First-principles data

Compound  Symmetry  System  Method  Remark  Result
cleavage of AlClI* into AlCl* and I* on Al/Cu-terminated η2-CuAl(001) (setting with b shortest and a longest)  -  -  RPBE//rev-vdW-DF2  -  forward barrier E$_a$,fwd, referenced to the adsorbed reactant 0.29 eV
SiH3N(CH3)2 adsorbed on Si-terminated PtSi(011) (axes b < a < c) precovered with 5.1 F per nm²  -  1.58 nm² cell  rev-vdW-DF2  -  net adsorbate charge (Bader partitioning of the electron density) 0.34 e; adsorption-induced work function change -1.04 eV; highest harmonic wavenumber of the adsorbate 3032 cm-1
Ga substituting for Hf near the a-HfO$_2$/a-InGaZnO$_4$ interface  -  2.0 Å into the amorphous HfO2 from interface 2, at a site bonded to 6 O  HSE06  one site in one model; involves a charge at which the stack's own anions bond to each other; not converged with the cell's size; this method missed its lab check; includes rebonding  mass-weighted displacement ΔQ between charge states +1 and -1 18.2 amu^½ Å
α-cristobalite SiO$_2$ (101) with silanol number α$_{OH}$ = 4.9 nm⁻² (single silanols)  -  Ge atom (in C8H24GeO2SbSi2; bonded to 2 O and Sb, and to O of the surface) of the adsorbed product of the step O-Ge(OMe)3* + Sb(SiMe3)3 → O-Ge(OMe)2(Sb(SiMe3)2)* + SiMe3(OMe) (earlier: Ge(OMe)4 binds at O-H and loses OMe as MeOH), coverage 0.61 per nm²  r2SCAN ΔSCF on r2SCAN+rVV10 geometries  its lab check passed, but had no case like this; a 3p hole stands in for the 3d one; the product may have lower forms; less sure, as electrons probably drifted into a level that the hole pulls down  binding energy E$_b$ of the germanium 3d5/2 level with respect to the vacuum level of the surface without adsorbates (calibrated to one measured line) 36.98 eV
Cu  Fm$\bar{3}$m, cubic  ordered alloy formed by replacing 1 out of every 16 Cu atoms with Mo, neutral Cu15Mo cell of symmetry Im-3m, in tension along [110], other stresses relaxed  r2SCAN  run without spin, though a magnetic state lies lower at the highest stress  true tensile stress σ at ε = 1% 1.30 GPa; true tensile stress σ at ε = 2.5% 2.89 GPa; true tensile stress σ at ε = 5% 4.38 GPa; true tensile stress σ at ε = 6.2% 4.66 GPa; true tensile stress σ at ε = 6.9% 4.70 GPa; true tensile stress σ at ε = 7.5% 4.67 GPa
isolated P adatom on the clean (001) surface of tetragonal β-Mo$_2$N-type W$_2$N  -  -  r2SCAN+rVV10  not checked against measurements; the slab's magnetism may be an artefact; the surface is metastable, as it has a lower form  adsorption energy referenced to the isolated gas-phase atom (negative if bound) -6.125 eV
amorphous In-Ga-Zn-O (In:Ga:Zn = 5:1:6)  -  Zn atom (bonded to 4 O at 1.92 to 2.01 Å), defect-free, quenched sample 6  HSE06 on r2SCAN geometries  such values missed their lab check; a learned potential made the glass  zinc-67 quadrupolar coupling C_Q 29.8 MHz
formation of adsorbed CH$_4$ from Ti(CH$_3$)* and H*, leaving Ti*, on Si/Ti-terminated Ti$_5$Si$_3$(0001)  -  -  RPBE//rev-vdW-DF2  the program warned about an electronic state; the saddle is only one stage's, and another may be higher; DFT didn't follow the whole path  activation energy relative to the separately adsorbed reactants 1.48 eV
La-doped HfO2/SiO2 on Si(001)  -  Si atom (bonded to 1 F at 1.60 Å, 1 O at 1.64 Å and 2 Si at 2.33 Å; bonded to the added F; 0.6 Å into the Si from the Si/SiO2 interface at the channel's upper face) at a Si dangling bond (backed by two Si and one O) with added F (charge 0; 0.1 Å into the amorphous SiO2 from the Si/SiO2 interface at the channel's upper face) in a stack  r2SCAN ΔSCF on HSE06 geometries  atoms' shifts narrowly missed their lab check; one small model of the interface; the frozen core made Si's shifts 12% too large in test molecules  Si 2p binding energy shift with respect to the same atom without the defect 0.85 eV
HfZrO4  Pc  W on Hf's site next to Y on Zr's site, polar orthorhombic phase, Hf and Zr in alternate (001) planes, charge -1, spin 1, about C1 symmetry, nucleus: Hf with 7 O at 2.03 to 2.26 Å, 3.48 Å from the atom with the most spin  r2SCAN on HSE06 geometries  hardly checked against measurements for such a metal; the isotropic part lacks core polarization  ¹⁷⁷Hf Fermi contact hyperfine interaction 5.69 MHz; ¹⁷⁷Hf dipolar HFC A$_{dip}$ (A∥ = A$_{iso}$ + 2A_dip) 0.25 MHz
step SiH$_4$* + Br* -> SiH$_3$* + HBr* on Si-terminated tetragonal MoSi$_2$(112) at 6.5 Br per nm² precoverage  -  1.24 nm² cell  rev-vdW-DF2  this method missed its lab check on clean surfaces' barriers; the surface itself rearranges; the layer rearranges into a higher form than its reference, and a lower one may exist; the layer has a lower arrangement that the search missed  reverse activation barrier from the separately adsorbed products 1.12 eV
C-type O$_3$Y$_2$  -  Zn$_\text{Y}$ center, charge +2, spin 3/2, on the Y site with 6 O at a mean 2.28 Å, about C3 symmetry, nucleus: Y with 6 O at 2.21 to 2.36 Å, 2.31 Å from the atom with the most spin, mean of 3 alike  PBEsol on HSE06 geometries  a lower, rearranged state exists; the ground state is unsure; the isotropic part lacks core polarization  ⁸⁹Y Fermi contact coupling a$_{iso}$ 1.99 MHz; Y-89 axial HFCC b (A∥ = a$_{iso}$ + 2b) -0.09 MHz
Al monomer on bare InAs(110)  -  -  HSE06//r2SCAN+rVV10  the same calculation in r2SCAN+rVV10 missed its lab check on barriers; the adatom is metastable, as it's lower once it enters or rearranges the surface; the program warned about an electronic state  E$_a$ for hopping along the fast-diffusion direction 0.342 eV; adatom migration barrier for hopping in the second most favourable direction 0.601 eV
3C-CSi  -  nearest-neighbor B$_\text{C}$–B$_\text{Si}$ pair, 3C polytype, charge -1, spin 1/2, about C3v symmetry, nucleus: Si with 3 C at 1.89 to 1.92 Å and 1 B at 1.93 Å, 1.93 Å from the atom with the most spin, mean of 3 alike  DD-PBE0 on HSE06 geometries  the isotropic part lacks core polarization  A$_{iso}$(²⁹Si) 10.5 MHz; silicon-29 dipolar hyperfine coupling constant (A∥ − A$_{iso}$)/2 -1.42 MHz
hydroxyl-terminated bixbyite In$_2$O$_3$(111) with 3.4 bridging OH groups per square nanometer  -  surface In atom (bonded to 5 O; 1.3 Å below the adsorbate-free surface's top heavy atom) beside reacted SiMe3Cl (split into C3H9Si (on O) and Cl (on In)), coverage 0.56 per nm²  HSE06 ΔSCF on r2SCAN+rVV10 geometries  its lab check passed, but had no case like this; its calibration, in a metal, may not carry over; other products may be lower  binding energy E$_b$ of the indium 3d5/2 level with respect to the vacuum level of the surface without adsorbates (calibrated to one measured line) 448.53 eV
Sc in place of one Rh atom 4.0 Å below the Rh(110) surface  -  -  RPBE on rescaled rev-vdW-DF2 geometries  the same calculation in rev-vdW-DF2 missed its lab check on pure metals; reference state: run without spin, though it may be magnetic  segregation energy E$_{seg}$ with respect to the same type of site at a depth of 5.2 Å (negative if this site is favoured) -0.12 eV
cubic CTa  Fm$\bar{3}$m, cubic  in shear on (001) along [110], other stresses relaxed  r2SCAN  -  shear-induced dilatation at 1.4% shear strain 0.0 %; shear-induced dilatation at 3.5% shear strain 0.0 %; shear-induced dilatation at 7% shear strain 0.1 %; shear-induced dilatation at 10.5% shear strain 0.1 %; shear-induced dilatation at 14% shear strain 0.2 %; shear-induced dilatation at 17.5% shear strain 0.4 %
Pd(100) slab with a single Nb-for-Pd substitution at 1.9 Å depth  -  -  r2SCAN+rVV10 on rescaled rev-vdW-DF2 geometries  the same calculation in rev-vdW-DF2 missed its lab check on pure metals  formation energy of substitutional Nb on the Pd site (referenced to the elemental solids) -3.19 eV; segregation energy E$_{seg}$ with respect to the same type of site at a depth of 3.9 Å (negative if this site is favoured) -0.21 eV
a Ga vacancy near the interface of Al2O3 on In0.5Ga0.5As(110)  -  1.0 Å into the In0.5Ga0.5As from interface 1, the upper (110) face of In0.5Ga0.5As against Al2O3, at a site bonded to 3 As + 1 O  HISS  one site in one model; a metastable level in HSE06; includes a wider rearrangement of the stack; not converged with the cell's size; the same calculation in HSE06 missed its lab check  (0/-1) charge transition level above the VBM of In$_{0.5}$Ga$_{0.5}$As 0.11 eV
aqueous cleavage of the In-O bond of [In(OH)3-OSi(OH)3]⁻ (a cluster model of a silicate of In) by HF with H3O⁺  -  3 further explicit waters, etchant at 1 mol/L, its parts already together, a path on which the metal first binds the new group  r2SCAN-D4/SMD//B3LYP-D4  this method missed its lab check; includes the metal's uptake of water; the metal may hold too few waters; forms with a further bridge, which can be much lower, were left out  ΔG of the reactant complex vs. separated reactants (25 °C) -105.4 kJ mol⁻¹; activation free energy from the separated reactants to the first transition state (In–F bond formation) at 25 °C -77.8 kJ mol⁻¹
amorphous InGaZnO$_4$ surface carrying 6.9 × 10¹⁴ OH/cm²  -  band of the bend of OH bonded to two Zn (one mode per cell) at the reacting site after the step O-H* + O-MoO2Cl* → (O)2MoO2* + HCl (earlier: MoO2Cl2 binds at O-H and loses Cl as HCl), 1.2 nm² cell  r2SCAN+rVV10  such values missed their lab check in r2SCAN+rVV10; one small patch, and a learned potential made the glass; the product may have lower forms  ω$_{harm}$ 782 cm-1; harmonic frequency of the deuterated isotopologue (D replacing H) 587 cm-1
BP (F-43m) with Si on 6.25% of the P sites (2.7×10²¹ cm⁻³)  -  periodic array of neutral dopants, at the undoped r2SCAN lattice, no spin-orbit coupling  HSE06 on r2SCAN geometries  not checked against measurements  v$_{doped}$/v$_{undoped}$ (band velocity at the Fermi surface, supercell folding corrected) 0.99; retained spectral weight (unfolded band, Fermi surface) 81 %; site-projected band weight on Si (Fermi surface) 7.5 %; replaced-atom character of the undoped band at the Fermi surface 3.6 %
amorphous In-Ga-Zn-O (In:Ga:Zn = 3:2:1)  -  O atom (bonded to 2 In and 1 Ga; 3.00 Å from the defect) at interstitial H (charge -1; as a hydroxyl; nearest metals In at 2.6 Å, Zn at 2.6 Å, In at 2.7 Å, Ga at 2.8 Å and Ga at 3.0 Å)  r2SCAN  such values missed their lab check; a learned potential made the glass; it may ionize in a larger cell; metals trap two of the electrons, and in HSE06 such forms are almost never as stable as charge +1; the sign means little, as η is near 1  ¹⁷O NMR quadrupolar coupling parameter C_Q 5.18 MHz; asymmetry parameter of the nuclear quadrupole interaction 0.96
reaction 2/3 Al(CH3)3(g) + MoO2I2(g) → Mo(s) + 2/3 AlI3(g) + 2 CO(g) + 3 H2(g)  -  -  RPBE//rev-vdW-DF2  this method missed its lab check, putting depositions too far uphill  reaction energy without zero-point or thermal corrections 3.07 eV; reaction Gibbs energy at 200 °C with all gaseous species at partial pressures of 1 bar 0.22 eV; reaction Gibbs energy at 300 °C with all gaseous species at partial pressures of 1 bar -0.26 eV; reaction Gibbs energy at 400 °C with all gaseous species at partial pressures of 1 bar -0.74 eV